DFT results

NaIrTe4 in P21/c, #14 by r2SCAN → density 7.43 g/cm³, cohesive energy 3.27 eV/atom